First-principles data

With HSE06@PBE, we obtain for KMgAs in P4/nmm, No. 129 (biaxially strained by -3% in the (100) plane) a calculated energy gap of 1.91 eV.

Calculations on Mo3ReS4Se4 in P-6m2 (+2% biaxial strain in the (0001) plane) with DFT-PBEsol yield a calculated energy gap of 0.00 eV.

Calculations on GeSiCSn in P3m1, No. 156 (+1.2% uniaxial strain parallel to [0001]) with DFT-r2SCAN yield a calculated energy gap of 0.00 eV.

With DFT-PBEsol, we obtain for SrSnNbTiO6 in F-43m (at 2.5 GPa) a calculated energy gap of 0.00 eV.